DFT-LDA predicts that Mg2HfZn6 [P6/mmm] has a ΔE_f of -0.2 eV per atom.
r²SCAN gives TaNbCo4Al6 [I4/mmm] ((100) biaxial strain, ε_∥ = +1%, ε_⊥ = 0) a minimum optical phonon frequency ω_min at the Γ point (imaginary modes negative) of 115.5 cm⁻¹.
r²SCAN+D4 predicts that CuInSiS4 [I-4] ((001) plane strained biaxially by -0.5%) has an elastic strain energy of 0.145 meV atom⁻¹ and an average in-plane normal stress (+ tensile, − compressive) of -0.220 GPa.
DFT-LDA gives Ru3AgCu2 [P4/mmm] a near-Fermi-level density of states (DOS, window half-width ≈ 0.2 eV) of 1.424 states/eV per atom.